{"formula": "the aqueous cleavage of the Si-Ge bond of SiH2(GeH3)-GeH3 (a cluster model of SiGe) by F⁻", "case": "1 further explicit water, etchant at 1 mol/L, associative path", "xc": "ωB97M-V/C-PCM//B3LYP-D4", "remark": "this method missed its lab check; the change with temperature is unreliable; with so few waters the barrier may be far off; ωB97M-V's barriers for Ge and SiGe are far above those from measured etch rates", "log10 of the reaction rate per bond in 1/s from the Eyring equation at 80 °C with 1 M etchant": 7.2}